BaSrS2 in P4/mmm / r2SCAN / r²SCAN energy gap without spin-orbit interaction: 2.66 eV
orthorhombic Sc$_{4}$SrS$_{6}$ in #63 / r2SCAN / unscreened free-electron (Drude) plasma energy: 2.63 eV / smallest eigenvalue of the unscreened plasma frequency tensor: 0.83 eV / lowest plasmon frequency: 1.52 eV / above-plasmon transparency window width: 0.00 eV / fraction of incident sunlight absorbed by an opaque specimen: 67 % / T$_{lum}$ (film thickness 10 nm): 85 %
tetragonal Sn$_{4}$AuPt in #123 / r2SCAN / ⟨q$_{Bader}$⟩(Pt): -1.23 e / ⟨q$_{Bader}$⟩(Au): -0.97 e / ⟨q$_{Bader}$⟩(Sn): 0.55 e
monoclinic YSiF$_{7}$ in #4 / r2SCAN / E$_{f}$: -3.89 eV atom⁻¹
tetragonal Co$_{4}$Ta$_{4}$Si$_{7}$ in #139 / r2SCAN / DOS at E$_{F}$ with SOC: 0.44 per eV per atom / cohesive energy per atom with spin-orbit coupling (SOC): 5.99 eV atom⁻¹
monoclinic BiPd$_{6}$Ca$_{2}$ in #12 / r2SCAN / mean Bader basin volume V$_{Bader}$ of Ca: 13.8 Å^3 / mean Bader basin volume V$_{Bader}$ of Pd: 20.9 Å^3 / mean Bader basin volume V$_{Bader}$ of Bi: 23.9 Å^3
orthorhombic Au$_{5}$Cu$_{6}$Ni in #65 / r2SCAN / average volume per atom: 13.9 Å³/atom
tetragonal AlGa$_{4}$Ba$_{2}$Ge$_{3}$ in #115 / r2SCAN / DOS at E$_{F}$: 0.32 per eV per atom